Simulation summary

* FrYSe$_{2}$ (francium yttrium selenide) (space group R$\bar{3}$m, no. 166): PBEsol lowest Γ-point phonon frequency excluding acoustic modes (imaginary reported as negative) 48.67 cm⁻¹, average electronic part of the relative permittivity 6.051, static refractive index n(0) averaged over directions 2.460, optical anisotropy Δn (n$_{e}$ − n$_{o}$) -0.131
* PdZn2 (space group Fm-3m): r²SCAN (remark: without LO-TO splitting) maximum zone-center phonon frequency (no LO-TO splitting) 185 cm⁻¹
* LaTaN2O (space group Ima2): r2SCAN-L volume per atom 13.3 Å3/atom
* Na$_{4}$AuIBrCl (space group P2/m, no. 10): LDA volume per atom 24.8 Å3/atom
* BaCdSe$_{2}$ (barium cadmium selenide) (space group P6$_{3}$/mmc, no. 194): SCAN enthalpy of formation -1.37 eV per atom
* La$_{2}$AgMg intermetallic (space group Amm2, no. 38): HSE06 enthalpy of formation -0.14 eV per atom
* CrCuTe$_{4}$ (chromium copper telluride) (space group P2/m, no. 10), +3% biaxial strain in the (100) plane: MACE-MPA-0 (machine-learned potential) E$_{strained}$ − E$_{unstrained}$ 9.007 meV/atom, mean in-plane normal stress in the tension-positive convention 1.745 GPa
* CaGeF$_{6}$ (space group Fm$\bar{3}$m, no. 225): vdW-DF2 lowest Γ-point phonon frequency excluding acoustic modes (imaginary reported as negative) -49.52 cm⁻¹
* GeSi7 (space group Pmm2): PBEsol (remark: without LO-TO splitting) maximum zone-center phonon frequency (no LO-TO splitting) 501 cm⁻¹
* Mg3NF3 (space group Pm-3m): optPBE-vdW enthalpy of formation -2.78 eV per atom
* CaAgTeCl (space group R$\bar{3}$m, no. 166): PET-OMat-S+D3(BJ) (machine-learned potential) G$_{VRH}$ 11.68 GPa, Hill Young's modulus E$_{H}$ 32.27 GPa, elastic constant C$_{11}$ 66.09 GPa, elastic constant C$_{12}$ 38.26 GPa, elastic constant C$_{13}$ 36.80 GPa, elastic constant C$_{33}$ 53.91 GPa
* In$_{3}$GaP$_{2}$Sb$_{2}$ (space group C2, no. 5), +3% biaxial strain in the (100) plane, other dimensions held: HSE06 computed E$_{g}$ (direct) 0.374 eV, E$_{strained}$ − E$_{unstrained}$ 19.41 meV/atom, mean in-plane normal stress in the tension-positive convention 3.411 GPa
* NiAs-type ScTe, +2% biaxial strain in the (11-20) plane: LDA density of states N(E) averaged over approximately E$_{F}$ ± 0.2 eV 0.827 states/eV per atom, average Fermi velocity 3.106 10⁵ m/s, E$_{strained}$ − E$_{unstrained}$ 8.210 meV/atom, mean in-plane normal stress in the tension-positive convention 2.600 GPa
* MgHgTe$_{2}$ (magnesium mercury telluride) (space group I$\bar{4}$2d, no. 122), at 3 GPa: HSE06 volume per atom 32.3 Å3/atom
* FeGaPb intermetallic (space group F$\bar{4}$3m, no. 216): r²SCAN (remark: not the ground state) lowest Γ-point phonon frequency excluding acoustic modes (imaginary reported as negative) 117.3 cm⁻¹
* BaMg$_{2}$As$_{2}$ (barium magnesium arsenide) (space group Fddd, no. 70): r²SCAN G$_{VRH}$ 22.38 GPa, Hill Young's modulus E$_{H}$ 58.14 GPa, Poisson's ratio ν$_{H}$ in the Hill approximation 0.299, longitudinal sound velocity v$_{l}$ (polycrystalline) 4.377 km/s, aggregate shear-wave velocity V$_{S}$ 2.344 km/s